First-principles data

According to r2SCAN meta-GGA, the (010) surface plane of strontium nickel fluoride (SrNiF4) (Cmc21, #36) (slab thickness = 7.2 Å) (remark: not the ground state) has a highest spin moment of any atom of 1.749 μ_B.
At the HSE06 hybrid DFT level, the (001) surface plane of Cs2IrOCl5 (Cmcm, #63) (slab thickness = 4.3 Å) shows a highest spin moment of any atom of 0.810 μ_B.
According to PBEsol+SOC, SmAgPb (P63mc) has a highest spin moment of any atom of 5.414 μ_B and a largest single-atom μ_orb (magnitude) of 2.056 μ_B.
At the HISS level, the (010) surface plane of strontium cobalt rhenium oxide (Sr2CoReO6) (P21/c, #14) (slab thickness = 5.5 Å) (remark: not the ground state) shows a highest spin moment of any atom of 2.485 μ_B.
At the LDA+U level, the (110) surface plane of CmO2 (Fm-3m, #225) (slab thickness = 9.5 Å) shows a highest spin moment of any atom of 6.080 μ_B.
According to DFT (PBEsol), CdCoC2O6 (R-3, #148) has a highest spin moment of any atom of 2.557 μ_B.
At the DFT (PBEsol) level, the (001) surface of wolframite-type NiMoO4 (P2/c) (9.7 Å film) (remark: not the ground state) shows a highest spin moment of any atom of 1.475 μ_B.
At the r2SCAN meta-GGA level, CuFeBr3I (P1, #1) shows a highest spin moment of any atom of 3.755 μ_B.
According to HSE06 hybrid DFT, the (100) surface of EuHBr (P4/nmm) (6.1 Å film) has a highest spin moment of any atom of 6.732 μ_B.
According to r2SCAN meta-GGA, cesium manganese telluride (Cs2Mn3Te4) (Ibam, #72) (remark: not the ground state) has a highest spin moment of any atom of 4.588 μ_B.
According to DFT (PBEsol), the (110) surface plane of cesium chromium telluride (Cs4CrTe4) (I-42m, #121) (slab thickness = 21.2 Å) has a highest spin moment of any atom of 2.198 μ_B.
According to HSE06 hybrid DFT, ordered Mo0.5W0.5InO4 (P-1, #2) has a highest spin moment of any atom of 1.652 μ_B.